Simulation summary

Q: What does binary-encounter-Bethe (BEB) theory on G0W0 levels//ωB97X-D3(BJ) give for gaseous HfMe4 (name: tetramethylhafnium) (remark: not checked against measurements)?
A: The Maxwell-averaged electron ionisation rate coefficient ⟨σv⟩ at T_e = 2 eV is 6e-16 m³/s, the Maxwell-averaged electron ionisation rate coefficient ⟨σv⟩ at T_e = 3 eV is 4.7e-15 m³/s, the Maxwell-averaged electron ionisation rate coefficient ⟨σv⟩ at T_e = 5 eV is 2.9e-14 m³/s and the Maxwell-averaged electron ionisation rate coefficient ⟨σv⟩ at T_e = 10 eV is 1.4e-13 m³/s.

Task: estimate the binary-encounter-Bethe (BEB) theory on Hartree-Fock orbitals with an ωB97M-V threshold result for gaseous NbPhCl4 (name: tetrachloro(phenyl)niobium) (remark: not checked against measurements).
Answer: Maxwell-averaged electron ionisation rate coefficient ⟨σv⟩ at T_e = 2 eV 5.8e-16 m³/s, Maxwell-averaged electron ionisation rate coefficient ⟨σv⟩ at T_e = 3 eV 4.9e-15 m³/s, Maxwell-averaged electron ionisation rate coefficient ⟨σv⟩ at T_e = 5 eV 3.4e-14 m³/s and Maxwell-averaged electron ionisation rate coefficient ⟨σv⟩ at T_e = 10 eV 1.8e-13 m³/s

Q: What does binary-encounter-Bethe (BEB) theory on G0W0 levels//ωB97X-D3(BJ) give for gaseous MgClI (name: chloroiodomagnesium) (remark: not checked against measurements)?
A: The Maxwell-averaged electron ionisation rate coefficient ⟨σv⟩ at T_e = 2 eV is 4.9e-16 m³/s, the Maxwell-averaged electron ionisation rate coefficient ⟨σv⟩ at T_e = 3 eV is 3.8e-15 m³/s, the Maxwell-averaged electron ionisation rate coefficient ⟨σv⟩ at T_e = 5 eV is 2.3e-14 m³/s and the Maxwell-averaged electron ionisation rate coefficient ⟨σv⟩ at T_e = 10 eV is 1e-13 m³/s.

Q: What does binary-encounter-Bethe (BEB) theory on G0W0 levels//ωB97X-D3(BJ) give for gaseous ZrF4(py) (name: tetrafluoro(pyridine)zirconium) (remark: not checked against measurements)?
A: The Maxwell-averaged electron ionisation rate coefficient ⟨σv⟩ at T_e = 2 eV is 2e-16 m³/s, the Maxwell-averaged electron ionisation rate coefficient ⟨σv⟩ at T_e = 3 eV is 2.2e-15 m³/s, the Maxwell-averaged electron ionisation rate coefficient ⟨σv⟩ at T_e = 5 eV is 1.8e-14 m³/s and the Maxwell-averaged electron ionisation rate coefficient ⟨σv⟩ at T_e = 10 eV is 1.1e-13 m³/s.

Task: estimate the binary-encounter-Bethe (BEB) theory on Hartree-Fock orbitals with an ωB97M-V threshold result for gaseous Ta(O)H(OiPr)2 (name: hydridodiisopropoxooxotantalum) (remark: not checked against measurements).
Answer: Maxwell-averaged electron ionisation rate coefficient ⟨σv⟩ at T_e = 2 eV 2.3e-16 m³/s and Maxwell-averaged electron ionisation rate coefficient ⟨σv⟩ at T_e = 3 eV 2.6e-15 m³/s

Task: estimate the binary-encounter-Bethe (BEB) theory on G0W0 levels//ωB97X-D3(BJ) result for gaseous LiI (name: lithium iodide) (remark: not checked against measurements).
Answer: Maxwell-averaged electron ionisation rate coefficient ⟨σv⟩ at T_e = 2 eV 1.2e-15 m³/s, Maxwell-averaged electron ionisation rate coefficient ⟨σv⟩ at T_e = 3 eV 6.8e-15 m³/s, Maxwell-averaged electron ionisation rate coefficient ⟨σv⟩ at T_e = 5 eV 3e-14 m³/s and Maxwell-averaged electron ionisation rate coefficient ⟨σv⟩ at T_e = 10 eV 1e-13 m³/s

Q: What does binary-encounter-Bethe (BEB) theory on G0W0 levels//ωB97X-D3(BJ) give for gaseous CuH(vtms) (name: hydrido(vinyltrimethylsilane)copper) (remark: not checked against measurements)?
A: The Maxwell-averaged electron ionisation rate coefficient ⟨σv⟩ at T_e = 2 eV is 5.7e-16 m³/s, the Maxwell-averaged electron ionisation rate coefficient ⟨σv⟩ at T_e = 3 eV is 4.3e-15 m³/s, the Maxwell-averaged electron ionisation rate coefficient ⟨σv⟩ at T_e = 5 eV is 2.8e-14 m³/s and the Maxwell-averaged electron ionisation rate coefficient ⟨σv⟩ at T_e = 10 eV is 1.4e-13 m³/s.

Q: What does binary-encounter-Bethe (BEB) theory on G0W0 levels//ωB97X-D3(BJ) give for gaseous Sn(O2CH)2 (name: bis(formato)tin) (remark: not checked against measurements)?
A: The Maxwell-averaged electron ionisation rate coefficient ⟨σv⟩ at T_e = 2 eV is 2.5e-16 m³/s, the Maxwell-averaged electron ionisation rate coefficient ⟨σv⟩ at T_e = 3 eV is 2.2e-15 m³/s, the Maxwell-averaged electron ionisation rate coefficient ⟨σv⟩ at T_e = 5 eV is 1.5e-14 m³/s and the Maxwell-averaged electron ionisation rate coefficient ⟨σv⟩ at T_e = 10 eV is 8.4e-14 m³/s.